Computed values

The etch step (*O)2SiF2 + HF(g) + H2O(g) → (*O)SiF3 + *OH + H2O(g) (HF breaking the Si-O back bond, with H2O as the proton's relay; once the site has reacted with 1 HF) on amorphous SiO2 with 1.4 free OH per nm² (at the Si that starts bonded to F at 1.58, F at 1.58, O at 1.59 and O at 1.60 Å, whose 1.60 Å bond breaks, 1.45 nm² cell) was studied in RPBE//r²SCAN+rVV10 (remark: not checked against measurements; one patch of a glass that a learned potential made; one site of one small amorphous model; the surface is metastable, as it has a lower form), where its co-adsorption energy of the two reactant molecules (negative if bound) equals -0.56 eV, its energy of reaction for infinitely separated reactants and products equals -0.11 eV, its net energy change from separated reactants to separated products at the best site located equals -0.59 eV and its energy of the adsorbed products relative to the separated reactants equals -0.73 eV.